Computed values

orthorhombic Sr2AgF6 (Cmce) / DFT-HSE06 / sizes of the largest moments within atomic spheres (Ag): 0.62 μB
triclinic BaBS3 (P1) / r2SCAN+rVV10 / gap slope with pressure: -345 meV/GPa / calculated gap slope with log volume: 4.67 eV / calculated least direct gap slope with log volume: 3.47 eV / hydrostatic bulk modulus: 13.5 GPa
monoclinic KGd2CuMo4O16 (C2/c) / DFT-r2SCAN / log moment slope with log volume: 0.01 / hydrostatic bulk modulus: 55.6 GPa
Rb3SnBr7 (Cm) / r2SCAN+rVV10 / volume: 37.3 Å³ per atom
tetragonal Mn3Ni4Ga (I4/mmm) / DFT-r2SCAN / plasma frequency: 5.68 eV / rms Fermi velocity: 6.02 ×10⁵ m/s / resistivity times mean free path: 11.1 ×10⁻¹⁶ Ω m² / lowest plasma frequency: 5.45 eV / highest plasma frequency: 6.11 eV / resistivity times mean free path along best axis: 7.76 ×10⁻¹⁶ Ω m²
monoclinic SrEuI4 (P2/m) / r2SCAN+rVV10 / electron mass within layers: 0.56 m_e / electron density of states mass: 0.64 m_e / effective density of conduction states at 300 K: 1.3e+19 per cm³ / distance to the next conduction band of its spin: 0.04 eV / distance to the conduction bottom of the other spin: 0.32 eV / hole mass: 40 m_e
monoclinic CuI2Cl (P21/m) / r2SCAN+rVV10 / electron mass within layers: 1.6 m_e / electron density of states mass: 2.7 m_e / effective density of conduction states at 300 K: 1.1e+20 per cm³ / distance to the next conduction band: 0.12 eV / hole mass: 2.4 m_e / hole mass within layers: 3.4 m_e
orthorhombic PtZn3 (Pmmn) / DFT-r2SCAN / nearest neighbours (Zn–Zn): 2.61 Å / nearest neighbours (Pt–Zn): 2.66 Å
tetragonal Y2Rh4AlGe3 (P-4m2) / DFT-r2SCAN / nearest neighbours (Rh–Ge): 2.41 Å / nearest neighbours (Rh–Al): 2.48 Å / nearest neighbours (Y–Rh): 3.15 Å
TlCu2RuCl8 (P-1) / DFT-HSE06 / calculated band gap: 0.72 eV
monoclinic KNaPo5 (Cm) / r2SCAN+rVV10 / mean Bader basin volume (K): 22.6 Å³ / mean Bader basin volume (Na): 12.4 Å³ / mean Bader basin volume (Po): 46.5 Å³
rhombohedral Li4AlRh3O8 (R-3m) / r2SCAN shifted to the HSE06 gap / onset of direct absorption at 1 per μm: 3.61 eV / calculated onset above band gap: 0.25 eV / onset of direct absorption at 10 per μm: 3.78 eV / direct absorption at 589 nm: 0.00 per μm / efficiency of an ideal solar cell 0.5 μm thick by direct absorption: 1.0 %